crystal; space group; case; functional; remark; result
hexagonal tantalum disilicide; P6₂22; osmium atom occupying a silicon lattice site (Os_Si); RPBE on r²SCAN geometries; not checked against measurements; defect formation energy of dissolved Os, chemical potentials fixed by bulk Os and bulk Si 1.79 eV
the gas-phase oxidative addition RuCl2(CO)2 + CH3CH2I → Ru(C2H5)Cl2I(CO)2; -; -; transition-state theory with Eckart tunneling on PBE0-D3(BJ)//ωB97X-D3(BJ); "the same calculation in ωB97M-V missed its lab check on rates; may be far slower at low pressure; backside and radical paths weren't searched"; "log10(k∞/cm³ molecule⁻¹ s⁻¹) at 100 °C -21.2; log10(k∞/cm³ molecule⁻¹ s⁻¹) at 200 °C -20.0; log10(k∞/cm³ molecule⁻¹ s⁻¹) at 300 °C -19.2; log10(k∞/cm³ molecule⁻¹ s⁻¹) at 400 °C -18.6"
Ga vacancy (V_Ga) near the Al₂O₃/Ga-terminated GaAs(001) interface; -; 6.1 Å into the GaAs from interface 1, the upper cation-terminated (001) face of GaAs against Al2O3, at a site bonded to 4 As; HISS; "one site in one model; the defect moves or rebonds away from this site; not converged with the cell's size; a broken-symmetry spin state; the same calculation in HSE06 missed its lab check"; "effective correlation energy U_eff at charge state 0 -0.89 eV; effective correlation energy U_eff at charge state -1 0.12 eV"
siloxane-terminated bare α-quartz SiO₂(0001); -; one impact of a neutral 25 eV Ar atom, incident along the normal, on a line that passes 1.66 Å from O at the top and 1.59 Å from O 0.2 Å below the top, slab at 0 K, depths below the host's highest atom, negative above it; r²SCAN molecular dynamics; one trajectory, not a mean; "projectile dNN (t = 35.6 fs) 2.25 Å; projectile dNN (t = 44.5 fs) 2.45 Å; projectile dNN (t = 91 fs) 2.29 Å; projectile dNN (t = 222.3 fs) 2.51 Å; projectile dNN (t = 348.3 fs) 2.44 Å; projectile dNN (t = 516.3 fs) 2.47 Å"
germanium-I; -; pair made of a substitutional carbon dopant and a substitutional sulfur dopant (C_Ge–S_Ge), at the measured lattice, charge +1, spin 1/2, about C3v symmetry, nucleus: Ge with 4 Ge at 2.45 Å, 7.49 Å from the atom with the most spin, mean of 3 alike; DFT-HSE06; the isotropic part lacks core polarization; "germanium-73 hyperfine tensor eigenvalue closest to zero -0.99 MHz; ⁷³Ge A-tensor principal component (second largest in magnitude) -1.08 MHz; ⁷³Ge principal hyperfine coupling constant (largest in magnitude) -2.11 MHz"
bare Cu2O(111); -; Ru atom (bonded to 10 C) of intact adsorbed Ru(EtCp)2, coverage 0.81 per nm²; HSE06 ΔSCF on r²SCAN+rVV10 geometries; "not checked against measurements; another termination may be more stable; the surface is metastable, as it has a lower form; less sure, as electrons probably drifted into a level that the hole pulls down; less sure for a transition metal in a compound"; core-level Ru 3d5/2 binding-energy shift (relative to Ru bonded to 10 C in gaseous Ru(EtCp)2) 0.23 eV
ordered Hf₀.₅Zr₀.₅O₂; Pc; pair made of an aluminum atom occupying a hafnium lattice site and a fluorine atom occupying an oxygen lattice site (Al_Hf–F_O), polar orthorhombic phase, Hf and Zr in alternate (001) planes, charge +1, spin 1/2, on the O site with 2 Hf and 1 Zr at a mean 2.11 Å, about C1 symmetry, nucleus: O with 1 Al at 1.96 Å, 1 Zr at 2.43 Å and 1 Hf at 2.46 Å, with the most spin; DFT-HSE06; a lower, rearranged state exists; "¹⁷O A-tensor eigenvalue of smallest magnitude 76.4 MHz; principal component of A(¹⁷O) with the second-largest magnitude 76.6 MHz; ¹⁷O principal hyperfine coupling constant (largest in magnitude) -315 MHz; core spin-polarisation contribution to A_iso(¹⁷O) 112 MHz"
(0001) face of beta-Si₃N₄ carrying 6.0 NH₂ sites and 6.0 NH sites per nm²; -; band of the N-H stretch of weakly hydrogen-bonded NH bonded to two Si (one mode per cell) at the reacting site after the step N-H* + SiHCl3 → N-SiHCl2* + HCl, 1.5 nm² cell; r²SCAN+rVV10; "not checked against measurements; the product may have lower forms"; IR intensity per cell with the field normal to the surface 13 km/mol
a-InGaO (In:Ga = 2:1); -; O atom (bonded to 3 In at 2.02 to 2.12 Å), defect-free, quenched sample 7; LAK on r²SCAN geometries; "such values missed their lab check; a learned potential made the glass"; ¹⁷O quadrupole coupling C_Q (eQV_zz/h) 4.51 MHz
interstitial H near the interface of SiO2 on relaxed Si0.75Ge0.25(001); -; 0.2 Å into the Si0.75Ge0.25 from interface 1, bonded to 2 Si at charge +1, bonded to 1 Si at charge -1; TASK; "one site in one model; its depth differs with its charge; the same calculation in HSE06 missed its lab check"; thermodynamic charge-state transition energy (+1/-1) from the valence band top of Si₀.₇₅Ge₀.₂₅ 0.56 eV
initially clean Si(100)-p(2×2) with buckled dimers after adsorption of 3.4 I atoms per nm²; -; 1.18 nm² cell; r²SCAN+rVV10; -; "mean Bader charge of added I bonded to 1 Si -0.54 e; mean I-Si bond length for added iodine bonded to 1 Si 2.461 Å"
Rh(111) with no preadsorbed species; -; band of the Si-H stretch of SiH bonded to three Rh (one mode per cell) at the reacting site before the step SiH3* → SiH2* + H* (earlier: SiH4 dissociates at its bond to H), 1.0 nm² cell; r²SCAN+rVV10; "such values missed their lab check in r2SCAN+rVV10; two H had left the Si atom beforehand, which the equation doesn't show"; "harmonic frequency 2167 1/cm; anharmonic frequency (Morse estimate) 2086 1/cm; harmonic band position after H → D exchange 1561 1/cm"
clean (110)-oriented aluminum surface; -; recoil ejection of Al from the surface, kick along the outward normal to the Al atom, which has 11 Al-Al bonds to the surface and lies 1.28 Å below the highest atom, 0.90 nm² cell at 0 K; RPBE on r²SCAN geometries; the same calculation in r2SCAN missed its lab check on differences between elements' cohesive energies; vertical dissociation energy for removing a neutral aluminum atom at fixed geometry 3.72 eV
hydroxylated monoclinic HfO2(-111), with 2.3 terminal OH and 2.3 bridging OH per nm²; -; "gain peak (mostly the O-H stretch of hydrogen-bonded OH bonded to two Hf; the lower in wavenumber of 2 such) in the infrared difference spectrum (after less before, reacting groups only, field normal to the surface, 20 cm-1 line width) of the step O-H* + SiCl4 → O-SiCl3* + HCl, 1.3 nm² cell"; r²SCAN+rVV10; "such values missed their lab check in r2SCAN+rVV10; the product may have lower forms"; harmonic frequency 3240 1/cm
GaN(0001), with NH2 on three in four of the top Ga atoms and NH3 on the rest, after replacing 2.9 NH2 per nm² by Cl; -; 1.05 nm² cell; r²SCAN+rVV10; the polar slab has an unscreened field; vacuum level shift relative to the unmodified surface, referenced to the electrostatic potential deep in the slab 0.72 eV
the reaction AlH(CH3)2* + CuCl* → AlH(CH3)2Cl* + Cu* on Al/Cu-terminated η2-CuAl(001) (axes b < c < a); -; -; harmonic transition-state theory on RPBE//rev-vdW-DF2; -; "base-10 logarithm of the per-site forward rate constant in s⁻¹ at 200 °C and unit coverages 4.7; base-10 logarithm of the per-site forward rate constant in s⁻¹ at 300 °C and unit coverages 6.0; base-10 logarithm of the per-site forward rate constant in s⁻¹ at 400 °C and unit coverages 6.9; log10 of the backward rate constant in site⁻¹ s⁻¹ at 300 °C and unit coverages 5.9"
N-incorporated GeO₂ on Ge(001); -; "N atom (bonded to 3 Ge at 1.82 to 1.92 Å; 3.7 Å from the defect's centre; 0.9 Å into the amorphous GeO2 from the interface) at a Ge dangling bond (backed by three Ge) (charge -1; 0.5 Å into the Ge from the interface) in a stack"; PBEsol ΔSCF on HSE06 geometries; "atoms' shifts narrowly missed their lab check; one small model of the interface"; "N 1s binding energy shift with respect to the same atom without the defect -0.28 eV; ΔEB^initial(N 1s) vs. the same atom without the defect -0.29 eV; final-state relaxation contribution to the N 1s BE shift vs. the same atom with no defect 0.01 eV"
amorphous In-Ga-Zn oxide (In:Ga:Zn = 1:1:2); -; Zn atom (bonded to 4 O at 1.89 to 2.00 Å), defect-free, quenched sample 8; LAK on r²SCAN geometries; "such values missed their lab check; a learned potential made the glass"; ⁶⁷Zn quadrupole coupling constant (C_Q) -18.1 MHz
wurtzite AlN; P63mc; Si on Al's site next to Zr on Al's site, charge +1, spin 1/2, about C1 symmetry, nucleus: Zr with 5 N at 2.03 to 2.73 Å, part of the defect and with the most spin; PBEsol on HSE06 geometries; not checked against measurements; quadrupolar coupling constant of ⁹¹Zr -20.9 MHz
cubic ordered ZnSe₀.₂₅S₀.₇₅; P4̄3m; nitrogen interstitial (Nᵢ), an ordered alloy, in the growth that favours it most, with chemical potentials relative to the elements of -1.03 eV for N; r²SCAN with HSE06 band edges; "a lower state may be missing; an unsure finite-size correction; not checked against measurements"; "formation energy at the VBM for charge state +3 4.39 eV; formation energy at the VBM for charge state -3 12.66 eV"
monoclinic gallium(III) oxide; -; pair made of a fluorine atom occupying an oxygen lattice site and a magnesium atom occupying a gallium lattice site (F_O–Mg_Ga), charge 0, on the O site with 3 Ga at 1.84 to 1.94 Å and the Ga site with 6 O at 1.94 to 2.07 Å, atom: F with 2 Ga at 1.91 to 2.17 Å and 1 Mg at 2.11 Å, part of the defect; DFT-r2SCAN; -; net Bader charge on F in the ground state -0.81 e
the second intermediate in the aqueous cleavage of the Si-N bond of Si(NHSiH3)(OH)2-NHSiH3 (a cluster model of silicon nitride) by HO2⁻ (keeping its O-O bond); -; "3 further explicit waters, etchant at 1 mol/L, associative path; at this point: adduct"; ωB97M-V/SMD//B3LYP-D4; -; "Wiberg bond index of the Si–N bond to the leaving group 0.34; partial charge on the central Si from IAO population analysis 1.79 e; partial charge on the leaving nitrogen from intrinsic atomic orbital analysis -0.94 e"
3C-SiC:Be (F-43m, 1.56% of Si sites, [Be] = 7.6×10²⁰ cm⁻³); -; periodic array of neutral dopants, at the undoped r2SCAN lattice, site symmetry 3m, no spin-orbit coupling; DFT-r2SCAN; "not checked against measurements; another form is close in energy, and other methods may prefer it"; "shift due to doping of the lowest-energy minority-spin level arising from the splitting of the valence band maximum (VBM) -0.261 eV; spectral weight of the lowest-lying minority-spin level derived from the valence-band edge 15 %; energy shift on doping of the second-lowest component of the split valence band maximum in the minority-spin channel -0.082 eV; minority-spin spectral weight of the second-lowest level of the split valence band edge 28 %; doping-induced shift of the third-lowest level in the VB-edge splitting, minority-spin channel 0.146 eV; spectral weight fraction of the third-lowest component of the split valence band edge, minority spin 51 %"
Σ5 (210)[001] symmetric tilt grain boundary in CsCl-type NiAl; -; pulled along its normal at 0 K with the lateral lattice held, 88-site bicrystal 5.7 Å across at its narrowest with boundaries 14 Å apart, 450 eV cutoff; DFT-r2SCAN; "not checked against measurements; usually a few % past an instability"; theoretical strength σth (maximum normal stress in tension) 18.8 GPa